First-principles data

With r2SCAN+D4, we obtain for GaPBr4Cl4 (space group I-4) a computed Eg of 2.90 eV. With HSE, we obtain for orthorhombic CsGeIBr2 (space group Amm2) a computed Eg of 1.15 eV. With HSE, we obtain for tetragonal strontium zinc chloride SrZnCl4 (space group I41/a) a computed Eg of 6.06 eV. Calculations on LaAgNb4O12 (space group P1) with HSE yield a computed Eg of 2.77 eV. With r2SCAN+rVV10, we obtain for monoclinic potassium lithium gold phosphide K3LiAu2P2 (space group C2/m) a computed Eg of 0.95 eV. With HSE, we obtain for cubic lithium beryllium antimonide LiBeSb (space group F-43m) a computed Eg of 1.27 eV. Calculations on RbSnF3 (space group P21/m) with HSE yield a computed Eg of 4.61 eV. Calculations on tetragonal radium tin phosphide RaSn2P2 (space group P42mc) with HSE yield a computed Eg of 1.59 eV. With GGA-PBEsol, we obtain for Ba2Rh3Pd (space group R-3m) a computed Eg of 0.00 eV. With r²SCAN, we obtain for trigonal lithium tantalum nitride Li2TaN2 (space group P-3m1) a computed Eg of 0.00 eV. With DD-r2SCANH with spin-orbit coupling, we obtain for monoclinic BaBrO4Cl (space group Cm) a computed Eg of 5.46 eV. With HSE, we obtain for orthorhombic calcium magnesium gallium nitride CaMg2GaN3 (space group Imm2) a computed Eg of 2.50 eV.